{"formula": "SeTe2Zn3", "sg": "Pmm2", "case": "Bi dopant on a Te site (site 2 of 3), 1 out of 8", "xc": "SCAN+rVV10", "calculated largest energy gap near the Fermi level [eV]": 0.452, "calculated ε(lowest unoccupied) − ε(highest occupied) [eV]": 0.000}